{"formula": "Y2Au6Si3", "sg": "No. 189", "xc": "r2SCAN", "Y 4d orbital occupancy per atom": 2.1, "occupied Y 4d band center relative to the Fermi level [eV]": -3.06, "Au 5d orbital occupancy per atom": 9.6, "occupied Au 5d band center relative to the Fermi level [eV]": -5.43, "Si 3p orbital occupancy per atom": 3.2, "occupied Si 3p band center relative to the Fermi level [eV]": -4.13}
{"formula": "V2Te2O9", "sg": "No. 43", "xc": "r2SCAN", "V 3d orbital occupancy per atom": 2.9, "DOS-weighted average of E − E_VBM over occupied V 3d states [eV]": -3.30, "Te 5s orbital occupancy per atom": 1.4, "DOS-weighted average of E − E_VBM over occupied Te 5s states [eV]": -7.71, "Te 5p orbital occupancy per atom": 1.8, "DOS-weighted average of E − E_VBM over occupied Te 5p states [eV]": -4.12}